{"compound": "B2 MgAg", "space_group": "Pm-3m, no. 221", "measured": "bulk modulus 65.5 GPa (beta', single crystal, 300 K, from single-crystal elastic constants)", "method": "GGA-PBEsol", "bulk modulus [GPa]": 73}
{"compound": "AuCuSn2", "space_group": "P-3m1, no. 164", "method": "revPBE", "bulk modulus [GPa]": 70}
{"compound": "SrAg2Si2", "space_group": "I4/mmm, no. 139", "method": "PET-OMAD-S (machine-learned potential)", "bulk modulus [GPa]": 78}
{"compound": "ordered NbAs0.5P0.5", "space_group": "P-6m2, no. 187", "method": "r²SCAN", "bulk modulus [GPa]": 180}
{"compound": "wurtzite GaN", "space_group": "P63mc", "system": "at 12 GPa", "measured": "GaN (wurtzite, P63mc) at ambient pressure: bulk modulus 210 GPa (300 K, adiabatic, from the measured elastic constants)", "method": "GGA-PBEsol", "bulk modulus [GPa]": 241}
{"compound": "Cd2ZnTe3", "space_group": "I-4m2", "method": "PET-OMAD-S (machine-learned potential)", "bulk modulus [GPa]": 43}
{"compound": "ordered Sr0.75Ca0.25", "space_group": "Pm-3m, no. 221", "method": "GGA-PBEsol", "bulk modulus [GPa]": 13}
{"compound": "NbMo", "space_group": "Pm-3m, no. 221", "system": "1:1 superlattice", "method": "GGA-PBEsol", "bulk modulus [GPa]": 232}
{"compound": "ordered In0.5Al0.5N", "space_group": "R3m, no. 160", "method": "GGA-PBEsol", "bulk modulus [GPa]": 162}
{"compound": "LaZn5", "space_group": "P6/mmm, no. 191", "method": "GGA-PBEsol", "bulk modulus [GPa]": 84}
{"compound": "Ca2Ge", "space_group": "Fm-3m", "method": "GGA-PBEsol", "bulk modulus [GPa]": 37}
{"compound": "ZrTaNb2N4", "space_group": "P4mm", "method": "GGA-PBEsol", "bulk modulus [GPa]": 318}
{"compound": "ordered BeSe0.5S0.5", "space_group": "P-4m2, no. 115", "method": "PET-OMAD-S (machine-learned potential)", "bulk modulus [GPa]": 84}
{"compound": "cassiterite (SnO2)", "measured": "bulk modulus 212.3 GPa (adiabatic)", "method": "GGA-PBEsol", "bulk modulus [GPa]": 191}
{"compound": "CaMg2N2", "space_group": "P-3m1, no. 164", "method": "GGA-PBEsol", "bulk modulus [GPa]": 108}
{"compound": "K2CuBr4", "space_group": "P4/mmm, no. 123", "method": "GGA-PBEsol", "bulk modulus [GPa]": 11}